First-principles data

1. aqueous [NbOF4(OH)]²⁻, octahedral, singlet: B3LYP-D4/C-PCM with no outer waters shortest niobium–fluorine bond length 1.983 Å, longest Nb–F bond distance 2.109 Å, niobium–oxo bond distance 1.764 Å, length of the Nb–O(H) bond 1.989 Å
2. [NbF5(OH)]⁻(aq), S = 0 state in an octahedral environment: B3LYP-D4/C-PCM with no outer waters shortest niobium–fluorine bond length 1.933 Å, longest Nb–F bond distance 1.953 Å, length of the Nb–O(H) bond 1.862 Å